Within HSE06, a Si vacancy near the interface of SiO2 on 4H-SiC(11-20) (2.2 Å into the 4H-SiC from interface 2, at a site bonded to 4 C) (remark: one site in one model; one charge is only metastable; the defect moves or rebonds away from this site; includes a wider rearrangement of the stack; this method missed its lab check) is found to have a Franck–Condon level for -1 → -2 above the valence band top of 4H-SiC of 3.75 eV, an E$_{rel}$ (q: -1 → -2, after the vertical transition) of 0.55 eV, a Franck–Condon level for -2 → -1 above the valence band top of 4H-SiC of 2.36 eV, an E$_{rel}$ (q: -2 → -1, after the vertical transition) of 0.84 eV and a mass-weighted displacement ΔQ between charge states -1 and -2 of 1.4 amu^½ Å.